GGA-PBE gives K2Cu2HfS4 (space group P42/mcm) an energy of formation of -1.1 eV per atom.

r2SCAN meta-GGA gives Ni2O(OH)3 (space group C2/m, No. 12) an energy of formation of -1.1 eV per atom.

r2SCAN meta-GGA gives MoPtAl6 (space group P4/nmm, No. 129) an energy of formation of -0.2 eV per atom.

r2SCAN meta-GGA predicts that Sr3Fe2O5I2 (space group I4/mmm, No. 139) has an energy of formation of -2.3 eV per atom.

HSE06 hybrid DFT gives BaHgTe2 (space group I4/mcm) an energy of formation of -1.1 eV per atom.

r²SCAN+D4 gives HfZr2Rh3Bi3 (space group Imm2) an energy of formation of -0.8 eV per atom.

r2SCAN meta-GGA gives WB (space group Fm-3m) an energy of formation of -0.1 eV per atom. Measurements on WB (α, tetragonal Bg α-MoB-type, I41/amd) find a formation enthalpy of -63 kJ/mol (298 K).

r²SCAN+rVV10 gives La2Cr2N3F3 (space group Pmc21, No. 26) an energy of formation of -2.3 eV per atom.